- structurally rearranged OH-functionalized amorphous Al2O3 surface following OH-to-Br ligand exchange at 0.9 nm⁻², surface unit cell of 1.11 nm²: r²SCAN+rVV10 (remark: a rebuilt layer, which a real surface needn't reach; one patch of a glass that a learned potential made) local LUMO energy in the slab's upper half (vacuum level as zero) -2.27 eV